DFT results

| formula | system | functional | remark | result |
|---|---|---|---|---|
| rhombohedral MoS2(0001)/tetragonal GeO2(110) | - | r²SCAN+rVV10 with HSE06 band edges | - | VBO (MoS2 − GeO2) 3.42 eV; CBO (MoS2 − GeO2) 1.08 eV |
| tetragonal TiAl(101)/cubic CdO(100) | - | r²SCAN+rVV10 | this method failed a lab check: work of separation | ideal work of separation (W_sep) 3.20 J/m² |
| amorphous Zr0.9Hf0.1O2 deposited on GaN | - | r²SCAN with hybrid band edges | a learned potential made the glass; this method failed a lab check: barrier for electrons | conduction band offset (Zr0.9Hf0.1O2 relative to GaN) 1.367 eV |
| cubic AlP(110)/tetragonal AlGaAs2(112) [zincblende (110)], lattice match 2 | - | hybrid DFT (HSE06) | not checked against measurements | VBO (AlP − AlGaAs2) -0.94 eV; CBO (AlP − AlGaAs2) -0.45 eV |
| In0.4375Al0.5625As0.875P0.125/In0.625Al0.375As0.875P0.125 heterojunction on a (001) InP substrate | - | HSE06 + SOC | - | CBO (In0.625Al0.375As0.875P0.125 − In0.4375Al0.5625As0.875P0.125) -0.260 eV; VBO (In0.4375Al0.5625As0.875P0.125 − In0.625Al0.375As0.875P0.125) -0.076 eV; calculated band gap of In0.4375Al0.5625As0.875P0.125 1.596 eV; calculated band gap of In0.625Al0.375As0.875P0.125 1.259 eV |
| amorphous Nb0.7Ga0.3O2.2 on GaN | - | dielectric-dependent PBE0 | a learned potential made the glass | calculated band-gap energy of the gate insulator 5.668 eV |
| tetragonal HfO2(101)/trigonal Ge2Sb2Te5(0001) | - | r²SCAN+rVV10 | - | ideal work of separation (W_sep) 0.41 J/m²; shortest nearest-neighbor distance across the interface 2.92 angstrom; interfacial dipole shift 0.23 eV |
| amorphous Ti0.9Al0.1O1.95 deposited on 4H-SiC | - | r²SCAN with hybrid band edges | a learned potential made the glass | valence band offset (barrier for holes) 1.983 eV |
| F-43m AlAs(100) on I-4 ZnAl2Se4(100) | - | r²SCAN+rVV10 with HSE06 band edges | - | VBO (AlAs − ZnAl2Se4) 0.68 eV; CBO (AlAs − ZnAl2Se4) -0.57 eV |
| monoclinic CoGe(100)/trigonal SrSb2O6(10-11) | - | r²SCAN+rVV10 | this method failed a lab check: work of separation | ideal work of separation (W_sep) 1.51 J/m² |
| amorphous Zr0.7La0.3O1.85 on InAlAs2 | - | dielectric-dependent PBE0 | a learned potential made the glass; this method failed its lab check | calculated band-gap energy of the gate insulator 5.728 eV |
| Sb(0001)/MoSSe monolayer (S side down) | - | r²SCAN+rVV10 with HSE06 band edges | this method failed a lab check: a barrier's change between two contacts, against spectra | n-type SBH 0.166 eV; p-type SBH 1.781 eV |
| hexagonal MoP(10-11) contact on tetragonal Ba3TiS5(001) | - | r²SCAN+rVV10 with HSE06 band edges | this method failed a lab check: a barrier's change between two metals on one substrate | n-type SBH 0.57 eV; p-type SBH 1.64 eV |
| crystalline Hf3WC4/amorphous HfO2, with 2 interfacial O atoms per nm² | - | DFT (r2SCAN) | a learned potential made the glass; this method failed its lab check | effective work function (EWF) 4.741 eV |
| amorphous AlSmO3 deposited on GaN | - | r²SCAN with hybrid band edges | a learned potential made the glass; this method failed a lab check: barrier for electrons; 4f levels left out | conduction band offset (AlSmO3 relative to GaN) 1.905 eV |
| Zn3Cd/amorphous ZrO2 | - | DFT (r2SCAN) | a learned potential made the glass; this method failed a lab check: effective work function on HfO₂ | effective work function (EWF) 3.858 eV |
| Hf5Si3 on top of 4H-SiC(0001) | - | r²SCAN with HSE06 band edges | this method failed its lab check | n-type SBH 0.95 eV; p-type SBH 2.18 eV |
| BaZr0.25Sn0.75O3/PbHf0.75Sn0.25O3 heterojunction on a (001) BaZr0.25Sn0.75O3 substrate | - | a dielectric-dependent hybrid + SOC | - | VBO (BaZr0.25Sn0.75O3 − PbHf0.75Sn0.25O3) -1.172 eV; calculated band gap of BaZr0.25Sn0.75O3 4.646 eV; calculated band gap of PbHf0.75Sn0.25O3 3.145 eV |
| crystalline RuW/amorphous Al2O3, with 4.5 interfacial O atoms per nm² | - | r²SCAN with HSE06 band edges | a learned potential made the glass; doubtful | p-type SBH 3.674 eV |
| TiN(001) on top of rock salt-structured TaN(001) | - | r²SCAN+rVV10 | - | equilibrium wetting angle θ_eq 98 degrees; equilibrium interfacial distance d_0 2.18 angstrom |
| substitutional N on the Si site at the C49-TiSi2(131)/Si(111) interface | 1.3 × 10¹⁴ atoms per square centimeter | hybrid DFT (HSE06) | another sort of site lies lower; a nearly equal site gives another shift; the reference site may not be converged; this method puts another site lower; an idealized interface; the same calculation in r2SCAN failed its lab check | energy change on moving the impurity from bulk silicon to the interface -1.56 eV; segregation energy from bulk C49-TiSi2 -1.50 eV; transfer energy of the impurity from bulk Si to bulk C49-TiSi2 -0.06 eV |
| amorphous Y0.8Zr0.2O1.6 deposited on GaN | - | dielectric-dependent PBE0 | a learned potential made the glass | calculated band-gap energy of the gate insulator 5.606 eV |
| TaPt2 on ZnO(0001) | - | DFT (r2SCAN) | - | interface energy per unit area 0.13 J/m² |
| tetragonal MgF2(110)/cubic RuTe2(110) | - | r²SCAN+rVV10 | - | ideal work of separation (W_sep) 0.38 J/m²; shortest nearest-neighbor distance across the interface 2.59 angstrom; interfacial dipole shift -0.03 eV |
| hexagonal InGaO3(11-20)/cubic ZnSe(110) | - | r²SCAN+rVV10 | - | ideal work of separation (W_sep) 0.82 J/m²; shortest nearest-neighbor distance across the interface 1.94 angstrom; interfacial dipole shift -1.07 eV |
| P4132 Nb3Al2C(110) on P21/m ZrS3(001) | - | r²SCAN+rVV10 | this method failed a lab check: work of separation | ideal work of separation (W_sep) 2.31 J/m² |
| Al0.8125Ga0.1875As0.25Sb0.75/GaSb heterojunction on a (110) GaSb substrate | - | HSE06 + SOC | - | CBO (GaSb − Al0.8125Ga0.1875As0.25Sb0.75) -0.358 eV; VBO (Al0.8125Ga0.1875As0.25Sb0.75 − GaSb) -0.459 eV; calculated band gap of Al0.8125Ga0.1875As0.25Sb0.75 1.411 eV; calculated band gap of GaSb 0.593 eV |
| cubic AlP(110)/cubic CdTe(110) | - | r²SCAN+rVV10 with HSE06 band edges | - | VBO (AlP − CdTe) -0.10 eV; CBO (AlP − CdTe) 0.87 eV |
| Ni(111) on top of Si2N2O(010) | - | r²SCAN+rVV10 | this method failed its lab check | separation work 2.42 J/m²; W_ad (capped at 2γ_metal) 2.42 J/m²; equilibrium wetting angle θ_eq 91 degrees |
| orthorhombic YScO3(001)/orthorhombic Sr2Nb2O7(010) | - | r²SCAN+rVV10 | - | ideal work of separation (W_sep) 1.36 J/m²; shortest nearest-neighbor distance across the interface 2.36 angstrom; interfacial dipole shift 0.95 eV |
| MgRh on top of Ge(100) | - | r²SCAN with HSE06 band edges | this method failed its lab check | n-type SBH 0.56 eV; p-type SBH 0.10 eV |
| cubic Sc2O3(110)/cubic RuSi(110) | - | r²SCAN+rVV10 with HSE06 band edges | - | VBO (Sc2O3 − RuSi) -4.00 eV; CBO (Sc2O3 − RuSi) 0.99 eV |